DFT results

Within r²SCAN, Ba3CaMg4 (P4/mmm) is found to have a 5d-projected local density of states at the Fermi level per eV per barium atom of 1.07 and a 3d-projected local density of states at the Fermi level per eV per calcium atom of 0.79.
Ba4PdAu (P4/mmm) was studied in r²SCAN, where its per-atom electron population of the occupied Ba(5p) states equals 6.0, its occupied Ba 5p band center relative to the Fermi level equals -14.62 eV, its per-atom electron population of the occupied Pd(4d) states equals 9.7, its occupied Pd 4d band center relative to the Fermi level equals -2.90 eV, its per-atom electron population of the occupied Au(5d) states equals 9.8 and its occupied Au 5d band center relative to the Fermi level equals -4.84 eV.
Within r²SCAN, HfPdPtZn (I-4m2) is found to have a reflectivity (450 nm) of 52 %, a reflectivity (550 nm) of 51 %, a reflectivity (633 nm) of 52 % and a reflectivity (650 nm) of 53 %.
Within r2SCAN+rVV10, C14H15NO (Pc) is found to have an energy separation ΔE to the next valence band of 0.00 eV.
Sr3Mg4 (I4/mmm) was studied in r²SCAN, where its width of the hyperbolic frequency range equals 0.00 eV and its absorptive part ε_2 of the interband dielectric function averaged from 800 to 2500 nm equals 29.
Within r²SCAN, Au3In (Pmmn) is found to have a 5d-projected local density of states at the Fermi level per eV per gold atom of 0.092, a 5s-projected local density of states at the Fermi level per eV per indium atom of 0.15 and a 5p-projected local density of states at the Fermi level per eV per indium atom of 0.39.
Within r2SCAN+rVV10 shifted to the HSE06 gap, RbSnClF2 (Cm) is found to have a n(0) of 1.72, a high-frequency relative permittivity of 2.95, an index of refraction n for 589 nm light of 1.76, a long-wavelength birefringence of 0.151, a birefringence at 589 nm of 0.182 and a V-number of 23.
Within r2SCAN+rVV10, Cs3Cu2Cl5 (Pnma) is found to have a calculated electronic band gap of 2.90 eV.